DFT results

r2SCAN run on Ca3PClI2 [P4/mmm] finished: incompressibility = 37 GPa